Simulation summary

* Rb2NaPuBr5 (rubidium sodium plutonium bromide) (space group Cmc21): r²SCAN+U Pu magnetic moment 5.59 Bohr magnetons
* IrO(Se2O5)(SeO3) (space group Cc): r²SCAN+rVV10 Ir magnetic moment 0.31 Bohr magnetons
* FeCoGeSi (space group P21): r2SCAN Fe magnetic moment 1.23 Bohr magnetons, Co magnetic moment 0.39 Bohr magnetons, Ge magnetic moment -0.05 Bohr magnetons, Si magnetic moment -0.05 Bohr magnetons
* KUCl4 (potassium uranium chloride) (space group C2/c): r²SCAN+U U magnetic moment 2.63 Bohr magnetons
* SrLa3Mn4O12 (strontium lanthanum manganese oxide) (space group Im-3m): r²SCAN+U Mn magnetic moment 3.28 Bohr magnetons
* CaPuF6 (calcium plutonium fluoride) (space group Fm-3m): r2SCAN Pu magnetic moment 3.55 Bohr magnetons
* intermetallic Hf4Fe2Al5 (space group P2/m): r2SCAN Fe magnetic moment 1.38 Bohr magnetons
* Ba14SrIr (space group Imm2): r2SCAN Sr magnetic moment 0.04 Bohr magnetons